Computed values

We ran RPBE//r2SCAN+rVV10 on the etch step *TaCl3 + *Cl → TaCl4(g) (the Ta is an adatom, and takes Cl from the terrace) on Ta(110) with 0.8 Cl per nm² on its terrace (1.23 nm² cell) (remark: not checked against measurements; a higher saddle may lie on the way; its electronic state is in doubt) and found that its activation barrier is 0.63 eV and its reverse barrier height referenced to the adsorbed products is 0.03 eV.